First-principles data

crystal, case, functional, remark, magnetic moment of the Ru solute [μB]
Ru at the Σ5 (310)[001] symmetric tilt grain boundary in fcc Cu, "substituting for Cu, 1.24 solute atoms per nm²", r2SCAN meta-GGA, the functionals differ on the solute's moment, 1.21